First-principles data

Compound  Case  Method  Net spin on all the Al atoms [electrons]  Net spin on all the Au atoms [electrons]  Net spin on all the O atoms [electrons]
sapphire (Al₂O₃)  Au_Al defect, +1 charge state, S = 1/2, symmetry close to C1  HSE06  0.00  0.41  0.59